Ti2GeWN6 (No. 166) / r2SCAN meta-GGA / volume: 11.5 Å³ per atom
strontium manganese vanadium oxide (SrMnVO5) (No. 15) / r2SCAN+U / volume: 13.0 Å³ per atom
strontium magnesium oxide (SrMg4O5) (No. 59), no spin / r2SCAN meta-GGA / volume: 10.8 Å³ per atom
silver tantalum selenide (Ag2Ta2Se5) (No. 1) / r2SCAN+rVV10 / volume: 22.6 Å³ per atom